Simulation summary

- Cd$_2$MgS$_2$Se(100) (space group Imm2), 10.4 Å slab: r²SCAN+SOC surface energy 0.50 J/m²
- hafnium(IV) sulfide, $\mathrm{P_{S}}$ defect in a sheet, sublattice concentration 1/24: r2SCAN lattice constant a 3.639 Å, height between the outermost atoms 2.970 Å, mean distance from the doped site to its 3 nearest neighbours 2.549 Å, change in area per atom -0.516 %
- CoNi$_4$(10-11) (space group R-3m), 4.2 Å slab: r2SCAN mean distance to the nearest neighbour 2.380 Å, distance between the film's outermost nuclei 3.413 Å, shortest distance between two atoms 2.348 Å
- MnNi$_2$Zn (space group I4/mmm): HLE17 net magnetic moment 1.12 μB per atom
- Ag$_3$PSe$_4$ (space group Pmn2$_1$), $\mathrm{Bi_{Se}}$ defect (site 1 of 3), sublattice concentration 1/16: PBEsol substitution energy 1.09 eV
- AgCa$_2$GaN(001) (space group P2$_1$/m), 7.4 Å slab: vdW-DF-C09 density of states within about 0.2 eV of the Fermi level 0.305 states/eV per atom
- AgBaBiTe$_3$(010) (space group P2$_1$/m), 4.5 Å slab: HSE06 calculated band gap 1.93 eV
- BiSc$_5$Te$_4$ (space group Immm): r2SCAN volume 25.8 Å³ per atom
- CaGa$_3$Mg(100) (space group I-4m2), 4.2 Å slab: r2SCAN work function 3.33 eV
- BaMgGe (space group P213), (110) surface, 15.3 Å film: r²SCAN+D3(BJ)-ATM surface energy 0.71 J/m²
- Ba$_2$LuO$_6$Sb (space group Fm-3m), neutral $\mathrm{Vac_{Sb}}$ defect, 40 atoms/cell: r2SCAN net spin moment of the cell 5 μB, largest spin moment on one atom 0.580 μB
- Co$_5$FePd (space group R3m): r2SCAN net magnetic moment 1.73 μB per atom
- Mg3Ag2Ga4Al2 (space group P-3m1), (0001) surface, 12.2 Å film: HSE06 density of states within about 0.2 eV of the Fermi level 0.253 states/eV per atom
- Cr$_5$Mn, film, in (100) orientation,, approximately 13 Å thick, {100} in cubic notation: PBEsol (remark: doubtful) lattice constant a 2.804 Å, lattice constant b 5.609 Å, mean distance to the nearest neighbour 2.401 Å, height between the outermost atoms 11.16 Å
- URuB4 (space group Cmmm), (010) surface, 14.0 Å film: PBEsol+SOC density of states within about 0.2 eV of the Fermi level 1.038 states/eV per atom
- CaO$_6$Y$_2$Zr (space group R3), $\mathrm{Ti_{Y}}$ defect (site 2 of 2), sublattice concentration 1/8: MACE-MPA-0 (machine-learned potential) substitution energy 2.07 eV
- Zr3Ni4Si2 (space group P31m), neutral Zr vacancy, 27-atom cell: HSE12s+SOC density of states within about 0.4 eV of the Fermi level 0.528 states/eV per atom
- Al$_8$As$_{12}$Ga$_3$In (space group Cm): PBEsol hole mass (harmonic mean over directions) 0.180 m_e, energy of mixing from InAl2As3 and GaAl2As3 in the Imm2 structure 1.597 meV/atom
- Ga6Al3As5TeSb3 (space group Cm), close pair: LDA (remark: doubtful: it includes the strain energy of another functional's geometry) interaction energy of the pair (negative for attraction) 0.214 eV
- MgNa$_2$Se$_4$Zr (space group P2/m): HSE06 hole mass (harmonic mean over directions) 0.460 m_e
- scandium orthotantalate(001) (space group P2$_1$), 10.3 Å slab: r2SCAN ionization potential 4.66 eV
- Sc2HfZrRh12 (space group I4/mmm): SG4 (remark: doubtful: it includes the strain energy of another functional's geometry) energy of mixing from ScZrRh6 and ScHfRh6 in the P4/mmm structure -0.241 meV/atom
- AuZn5 (space group P-62m), (10-10) surface, 12.4 Å film: PBEsol surface energy 1.09 J/m²
- NaO$_8$Rb$_3$W$_2$ (space group P-3m1), $\mathrm{Se_{O}}$ defect (2-fold site), sublattice concentration 1/24: PBEsol substitution energy 2.94 eV
- GeS$_4$Se$_4$Sn$_3$, 2D sheet: HSE06 electron affinity 5.27 eV
- HfMoRhZr (space group F-43m), neutral $\mathrm{Rh_{Zr}}$ defect, 32 atoms/cell: r2SCAN mean outward shift of the defect site's first shell of neighbours -0.046 Å, largest shift of a host atom 0.131 Å
- La2PtN2 (space group I4/mmm), (110) surface, 10.5 Å film: vdW-DF-cx work function 2.94 eV
- rhombohedral double perovskite Ba$_2$BiO$_6$Ta, neutral $\mathrm{Ta_{Bi}}$ defect, 40-atom cell, chemical potentials of the pure elements: r2SCAN formation energy -1.94 eV
- BaF$_6$Os(11-20) (space group R-3), 11.2 Å slab: SevenNet-l3i5+D3(BJ) (machine-learned potential) surface energy 0.39 J/m²
- Cu$_4$Sc$_3$Si$_2$ (space group P-62m): r2SCAN volume 15.4 Å³ per atom
- orthorhombic Ti3MoIr (space group Cmcm, no. 63): PBEsol volume 15.1 Å³ per atom
- F$_6$LiRbRh (space group P312): PBEsol shear modulus (Hill average) 11.26 GPa, Young's modulus (Hill average) 29.63 GPa, elastic constant C11 42.15 GPa, elastic constant C12 19.99 GPa, elastic constant C13 18.35 GPa, elastic constant C33 43.87 GPa